| Formula | Symmetry | Case | Functional | Remark | Surface energy γ [J/m^2] | expt. |
|---|---|---|---|---|---|---|
| Al₅As₃P₂ | I4̄m2 | (100) surface, d_slab = 5.9 Å | r2SCAN+D4 | doubtful: it includes the strain energy of another functional's geometry | 1.09 | - |
| Na4SSe | P4/mmm | (101) surface, 15.3 Å film | DFT-r2SCAN | - | 0.28 | - |
| TaW | Cmmm | (010) surface, d_slab = 6.9 Å | DFT-PBE | - | 2.83 | - |
| zincblende SZn | F4̄3m | (110) surface, d_slab = 7.7 Å | LAK | doubtful: it includes the strain energy of another functional's geometry | 0.58 | - |
| B1 NY | - | (001) surface, d_slab = 7.4 Å | PW91 | doubtful: it includes the strain energy of another functional's geometry | 1.01 | - |
| InBNSb | P3m1 | (11-20) surface, 3.6 Å film | DFT-PBEsol | - | 0.36 | - |
| PdSi | P4/nmm | (001) surface, d_slab = 20.1 Å | PW91 | doubtful: it includes the strain energy of another functional's geometry | 0.92 | - |
| Li3N-type NNa₃ | - | (112̄0) surface, d_slab = 4.4 Å | SevenNet-l3i5 (machine-learned potential) | - | 0.11 | - |
| MoN₂W | P6₃/mmc | (112̄0) surface, d_slab = 5.7 Å | PET-OMat-S (machine-learned potential) | - | 2.05 | - |
| CoPtSi₂ | P2₁ | (001) surface, d_slab = 4.7 Å | MACE-MPA-0 (machine-learned potential) | - | 0.81 | - |
| Mn2GaSi | Pmn21 | (100) surface, 7.7 Å film | DFT-PBE | - | 1.26 | - |
| C54 Si₂Ti | Fddd | (010) surface, d_slab = 8.3 Å | MACE-MPA-0 (machine-learned potential) | - | 2.00 | - |
| HfO₄Ti | I4̄m2 | (100) surface, d_slab = 7.8 Å | WC | - | 0.81 | - |
| Ag | Fm-3m | (001) surface, 6.1 Å film | SCC-DFTB (tight binding) | - | 1.23 | Ag (Fm-3m): mean surface energy 1.12 J/m² (polycrystal) |
| tetragonal TlInTe2 | I4/mcm | (100) surface, 12.6 Å film | PET-MAD-S 1.6 (machine-learned potential) | - | 0.17 | - |
| α-cristobalite O₂Si | - | (100) surface, d_slab = 5.1 Å | DFT-PBE | - | 0.65 | O2Si (amorphous): mean surface energy 0.26 J/m² (siloxane (Si-O-Si) surface) |
| HfPtSi | Pnma | (110) surface, d_slab = 8.3 Å | DFT-PBEsol | - | 2.43 | - |
| CaClPSr | P4/mmm | (110) surface, d_slab = 9.1 Å | DFT-PBEsol | - | 0.34 | - |
| delafossite LaCuO2 | R-3m | (11-20) surface, 5.8 Å film | PET-OMat-S (machine-learned potential) | - | 0.75 | - |
| Cd₄SeTe₃ | Cm | (010) surface, d_slab = 11.5 Å | DFT-PBE | - | 0.17 | - |
| GeO₄Si | C222₁ | (110) surface, d_slab = 5.0 Å | DFT-r2SCAN | - | 0.71 | - |
| rocksalt CdO | - | (001) surface, d_slab = 9.6 Å | DFT-PBE | - | 0.54 | CdO (Fm-3m): mean surface energy 0.5 J/m² (rough surface enthalpy from heat of dissolution of powder, heat of solution calorimetry) |
| AlGaO₆Te | P4̄2₁m | (100) surface, d_slab = 9.1 Å | SevenNet-l3i5 (machine-learned potential) | - | 1.10 | - |
| CrGeMoSi | P2₁ | (001) surface, d_slab = 4.8 Å | DFT-PBE | - | 1.59 | - |
| wurtzite GaN | P63mc | (10-10) surface, 13.9 Å film | DFT-r2SCAN | doubtful: it includes the strain energy of another functional's geometry | 1.94 | - |
| TiO2(B) | C2/m | (110) surface, 3.6 Å film | RPBE | doubtful: it includes the strain energy of another functional's geometry | 0.33 | TiO2 (rutile, P42/mnm): mean surface energy 2.2 J/m² (anhydrous surface) |
| NTi | - | (001) surface, d_slab = 4.2 Å | DFT-PBEsol | - | 1.59 | - |
| BiPdPtSb | P3m1 | (112̄0) surface, d_slab = 8.4 Å | MACE-MPA-0 (machine-learned potential) | - | 0.61 | - |
| theta-Al₂O₃ | - | (110) surface, d_slab = 5.7 Å | DFT-r2SCAN | doubtful: it includes the strain energy of another functional's geometry | 1.72 | Al2O3 (phase not stated): mean surface energy 0.905 J/m² (face) |
| Cd₂FN | R3̄m | (112̄0) surface, d_slab = 3.5 Å | AM05 | - | 0.99 | - |
| CNNbW | P3m1 | (112̄0) surface, d_slab = 4.4 Å | DFT-PBEsol | - | 3.57 | - |
| GeO₃Pt | Cc | (010) surface, d_slab = 17.6 Å | DFT-PBEsol | - | 1.37 | - |